Computed values

* triclinic PdTa4 (space group #2): EAM (force field) stiffness matrix element C44 82.52 GPa, ν (Hill average) 0.347, longitudinal wave speed c_L in a polycrystal 4.079 km s⁻¹, polycrystalline transverse sound velocity 1.973 km s⁻¹, elastic-constant Debye temperature T_D 252.4 K
* monoclinic NiPS (010) surface (space group #14), thickness t = 8.2 Å: HSE12s work function Φ 5.63 eV
* tetragonal Sc5As4S (110) surface (space group #87), thickness t = 12.0 Å: LDA work function Φ 4.22 eV
* TiNiSi (space group P-62m), Ge substituting for Si (next to 3 Ni and 6 Ti), 1 in 9: r2SCAN substitutional energy 0.44 eV
* monoclinic PtMg11Sr (space group #12), point defect Ba(Sr), site fraction 1/4: vdW-DF-C09 DOS near E_F (about ±0.4 eV) 0.489 states/eV per atom
* hexagonal Zn6HfSc2 (10-10) surface (space group #191), thickness t = 6.4 Å: optB88-vdW computed E_g 0.00 eV
* WPt6In (space group P4/mmm), neutral W-on-In antisite, 32-atom cell: r2SCAN DOS near E_F (about ±0.4 eV) 0.786 states/eV per atom
* rhombohedral ordered NiSi0.875Ge0.125 (space group #146): PET-OMat-S (machine-learned potential) arithmetic mean of the Voigt and Reuss shear moduli 38.36 GPa, Young's modulus E in the Hill approximation 107.1 GPa, maximum phonon frequency at Γ (simulation cell) 369.2 cm⁻¹, formation energy referenced to the P213 phases of NiSi and NiGe 8.847 meV per atom, ν (Hill average) 0.396, longitudinal wave speed c_L in a polycrystal 5.818 km s⁻¹
* hexagonal tin(II) bromide (10-11) surface (space group #176), thickness t = 8.1 Å: PBEsol surface energy 0.12 J/m^2
* orthorhombic Ga4Se4TeS (space group #25): HSE06 mean atomic volume 28.6 A^3/atom
* ScSbSe2Te, neutral Se vacancy (next to 2 Sb and 1 Sc) in a sheet, 30-atom cell: HSE06 (remark: doubtful) IP 4.57 eV
* trigonal RuTa2 (space group #164), point defect Pt(Ru), site fraction 1/12: PET-OMat-S (machine-learned potential) substitutional energy 0.14 eV